Calculated properties

CoNi2Zn (space group I4/mmm, No. 139), (100) slab, 3.5 Å thin film / MACE-MPA-0 (machine-learned potential) / γ_surf: 1.76 J/m²
MnV5B8 (space group C2) / DFT-PBEsol / total magnetic moment per atom: 0.09 μ_B/atom
Na4In3RhSe8 (space group R-3m, No. 166) / PET-OMat-S (machine-learned potential) / formation energy: -0.76 eV/atom
CuSiO3 (space group Pmma, No. 51), P_Si, x_P = 25% / r2SCAN+D3(BJ) (remark: not the ground state) / M_tot per cell: 3 Bohr magnetons / largest atomic spin magnetic moment: 0.554 Bohr magnetons
B-Ta2O5, Ir_Ta, x_Ir = 12.5% / HISS / computed highest occupied to lowest unoccupied eigenvalue gap: 2.395 eV / M_tot per cell: 2 Bohr magnetons / largest atomic spin magnetic moment: 1.042 Bohr magnetons
BaPtGa2 (space group R-3m, No. 166), (11-20) slab, 8.6 Å thin film / HISS+SOC / computed electronic band gap: 0.00 eV
Ta5Mo4Co, slab model of the (110) surface, thickness of about 9 Å, with substitution of the outermost Co by Ni / DFT-r2SCAN / electronic DOS in a window of about ±0.2 eV centered on the Fermi energy: 0.723 states/eV per atom
Co2PtNi4 (space group Imm2, No. 44), (010) slab, 8.7 Å thin film / r2SCAN-L (remark: doubtful: it includes the strain energy of another functional's geometry) / γ_surf: 2.23 J/m²